First-principles data

compound, theory, remark, nearest-neighbour distance to Pt at the preferred adsorption site [Å], "vertical distance above the outermost atom of the clean surface, at the minimum-energy site [Å]", Bader charge at the preferred adsorption site [e], "adatom local spin magnetic moment, magnitude, by Hirshfeld analysis at the energetically most favorable site [μB]", ΔE(hcp − fcc) [eV]
Bi monomer on Pt(111), r2SCAN+rVV10, the program warned about an electronic state, 2.65, 2.12, 0.79, 0.00, 0.021